the first transition state in the aqueous cleavage of the Si-Cl bond of Si(SiH3)3-Cl (a cluster model of silicon after a halogen's etch) by water (helped by HF), 3 further explicit waters, etchant at 1 mol/L, associative path; at this point: Si-O forms / ωB97M-V/SMD//B3LYP-D4 (remark: the vibrations don't confirm a saddle) / Si-Cl Wiberg bond order (bond to the leaving group): 0.66 / intrinsic atomic orbital charge on the central Si: 0.24 e / intrinsic atomic orbital charge on the leaving Cl: -0.47 e / Si-O Wiberg bond order (forming bond): 0.14
intermediate in the aqueous cleavage of the Si-Cl bond of Si(OSiH3)2(OH)-Cl (a cluster model of SiO2 with leftover Cl) by HF, 3 further explicit waters, etchant at 1 mol/L, associative path; at this point: adduct / ωB97M-V/SMD//B3LYP-D4 / Si-Cl Wiberg bond order (bond to the leaving group): 0.52 / intrinsic atomic orbital charge on the central Si: 1.81 e / intrinsic atomic orbital charge on the leaving Cl: -0.59 e / Si-F Wiberg bond order (new bond): 0.47
intermediate in the aqueous cleavage of the Si-Cl bond of SiH(SiH3)2-Cl (a cluster model of silicon after a halogen's etch) by HF2⁻, 3 further explicit waters, etchant at 1 mol/L, associative path; at this point: adduct / ωB97M-V/SMD//B3LYP-D4 / Si-Cl Wiberg bond order (bond to the leaving group): 0.34 / intrinsic atomic orbital charge on the central Si: 0.61 e / intrinsic atomic orbital charge on the leaving Cl: -0.69 e / Si-F Wiberg bond order (new bond): 0.42
first transition state in the aqueous cleavage of the Si-Cl bond of Si(OSiH3)2(OH)-Cl (a cluster model of SiO2 with leftover Cl) by water, 3 further explicit waters, in pure water, associative path; at this point: Si-O forms / ωB97M-V/SMD//B3LYP-D4 / Si-Cl Wiberg bond order (bond to the leaving group): 0.68 / intrinsic atomic orbital charge on the central Si: 1.76 e / intrinsic atomic orbital charge on the leaving Cl: -0.47 e / Si-O Wiberg bond order (forming bond): 0.23
intermediate in the aqueous cleavage of the Si-Cl bond of Si(OSiH3)2(OH)-Cl (a cluster model of SiO2 with leftover Cl) by water (helped by HF), 3 further explicit waters, etchant at 1 mol/L, associative path; at this point: adduct / ωB97M-V/SMD//B3LYP-D4 / Si-Cl Wiberg bond order (bond to the leaving group): 0.53 / intrinsic atomic orbital charge on the central Si: 1.79 e / intrinsic atomic orbital charge on the leaving Cl: -0.56 e
the second transition state in the aqueous cleavage of the Si-Cl bond of SiCl(OH)2-Cl by HF, 3 further explicit waters, etchant at 1 mol/L, associative path; at this point: Si-Cl breaks / ωB97M-V/SMD//B3LYP-D4 / Si-Cl Wiberg bond order (bond to the leaving group): 0.39 / intrinsic atomic orbital charge on the central Si: 1.74 e / intrinsic atomic orbital charge on the leaving Cl: -0.67 e
the first transition state in the aqueous cleavage of the Si-Cl bond of Si(SiH3)3-Cl (a cluster model of silicon after a halogen's etch) by HF, 3 further explicit waters, etchant at 1 mol/L, associative path; at this point: Si-F forms / ωB97M-V/SMD//B3LYP-D4 / Si-Cl Wiberg bond order (bond to the leaving group): 0.70 / intrinsic atomic orbital charge on the central Si: 0.27 e / intrinsic atomic orbital charge on the leaving Cl: -0.46 e / Si-F Wiberg bond order (forming bond): 0.11
first transition state in the aqueous cleavage of the Si-Cl bond of Si(OSiH3)3-Cl (a cluster model of SiO2 with leftover Cl) by HF2⁻, 3 further explicit waters, etchant at 1 mol/L, associative path; at this point: Si-F forms / ωB97M-V/SMD//B3LYP-D4 / Si-Cl Wiberg bond order (bond to the leaving group): 0.74 / intrinsic atomic orbital charge on the central Si: 1.77 e / intrinsic atomic orbital charge on the leaving Cl: -0.43 e / Si-F Wiberg bond order (forming bond): 0.14
aqueous Si(OH)3-Cl, before any attack on the bond shown by the dash / ωB97M-V/SMD//B3LYP-D4 / Si-Cl Wiberg bond order (bond to the leaving group): 0.83 / intrinsic atomic orbital charge on the central Si: 1.81 e / intrinsic atomic orbital charge on the leaving Cl: -0.39 e / HOMO energy: -11.477 eV / LUMO energy (may be a diffuse state): 0.549 eV
intermediate in the aqueous cleavage of the Si-Cl bond of Si(OSiH3)2(OH)-Cl (a cluster model of SiO2 with leftover Cl) by F⁻, 3 further explicit waters, etchant at 1 mol/L, associative path; at this point: adduct / ωB97M-V/SMD//B3LYP-D4 / Si-Cl Wiberg bond order (bond to the leaving group): 0.41 / intrinsic atomic orbital charge on the central Si: 1.85 e / intrinsic atomic orbital charge on the leaving Cl: -0.62 e / Si-F Wiberg bond order (new bond): 0.48
first transition state in the aqueous cleavage of the Si-Cl bond of Si(OSiH3)(OH)2-Cl (a cluster model of SiO2 with leftover Cl) by water (helped by HF), 3 further explicit waters, etchant at 1 mol/L, associative path; at this point: Si-O forms and H transfer / ωB97M-V/SMD//B3LYP-D4 / Si-Cl Wiberg bond order (bond to the leaving group): 0.72 / intrinsic atomic orbital charge on the central Si: 1.76 e / intrinsic atomic orbital charge on the leaving Cl: -0.45 e / Si-O Wiberg bond order (forming bond): 0.18
the intermediate in the aqueous cleavage of the Si-Cl bond of SiH3-Cl by acid hydrolysis with H3O⁺, 3 further explicit waters, etchant at 1 mol/L, associative path; at this point: adduct / ωB97M-V/SMD//B3LYP-D4 / Si-Cl Wiberg bond order (bond to the leaving group): 0.61 / intrinsic atomic orbital charge on the central Si: 0.85 e / intrinsic atomic orbital charge on the leaving Cl: -0.56 e / Si-O Wiberg bond order (new bond): 0.30